First-principles data

| Formula | Space group | Case | Theory | Calculated band gap Eg [eV] |
|---|---|---|---|---|
| calcium zirconium hexafluoride | Cmme | - | MS1 | 6.9 |
| pyrochlore Lu2V2O7 | - | +2.4% [110] uniaxial strain | BLYP | 0.0 |